Computed values

CuN<sub>2</sub>F<sub>2</sub> [No. 12]; r2SCAN+rVV10; mean Cu Bader volume 9.9 Å³; mean N Bader volume 15.5 Å³; mean F Bader volume 13.8 Å³
MnMo<sub>3</sub>Ta<sub>4</sub> [No. 123]; r2SCAN meta-GGA; N(E<sub>F</sub>) with SOC 0.55 per eV per atom